Ru8Sn intermetallic (I4/mmm, no. 139) / GGA-PBEsol / calculated band gap: 0.00 eV
HfMoNb intermetallic (P4/nmm, no. 129) / sX-LDA / calculated band gap: 0.00 eV